Computed values

| Compound | Space group | Method | Net moment [μB per atom] |
|---|---|---|---|
| MnCo2In3 | P4/mmm, #123 | r²SCAN | 0.9 |